Task: estimate the r²SCAN on r²SCAN+rVV10 geometries result for a surface Cu atom (bonded to 9 Cu, and to Cl of the adsorbate; level with the adsorbate-free surface's top heavy atom; one of 6 alike) beside reacted SO2Cl2 (split into O2S (on Cu) and 2 × Cl (on Cu)) on bare Cu(111) slab (areal coverage of 1.14 per square nanometer) (remark: other products may be lower).
Answer: Bader charge of Cu (ground state) 0.14 e, Bader charge of Cu (with the core hole, counting its charge) 0.63 e and range of the initial-state Cu 2p3/2 shifts over the like atoms (highest less lowest) 0.06 eV